{"compound": "CsPbZrF7", "space_group": "Cmc21", "method": "r2SCAN meta-GGA", "magnetization M [Bohr magnetons per atom]": 0.00}
{"compound": "ordered Rb0.25K0.75O", "space_group": "C2", "method": "r2SCAN+rVV10", "mean atomic volume [Å^3/atom]": 19.2}
{"compound": "hexagonal Pr2O3", "method": "r2SCAN meta-GGA", "remark": "4f levels left out", "calculated smallest direct gap [eV]": 4.49}
{"compound": "ZrZn2Al (111) surface", "space_group": "Fm-3m", "method": "DFT (PBE)", "electron work function [eV]": 4.22}
{"compound": "CaSiSe3", "space_group": "C2/c", "method": "HSE06 hybrid DFT", "calculated bandgap [eV]": 2.55}
{"compound": "Na2HfCl6", "space_group": "R-3", "method": "r2SCAN+rVV10", "formation energy per atom [eV/atom]": -2.19, "measured": "Na2HfCl6 (phase not stated): formation enthalpy = -1857 kJ/mol (298 K)"}
{"compound": "CdSb2S4", "space_group": "C2/m", "method": "r2SCAN meta-GGA", "formation energy per atom [eV/atom]": -0.43}
{"compound": "HfO2: monoclinic HfO2 with 1 C and 2 F added, structure 81c18b", "method": "PBEsol", "relative energy (starting structure = 0) [eV]": -2.54}